| compound | space group | theory | energy of mixing from KCl and CsCl in the Fm-3m structure [meV/atom] |
|---|---|---|---|
| CsKCl2 | P4/mmm | PET-OMAD-S (machine-learned potential) | 36.16 |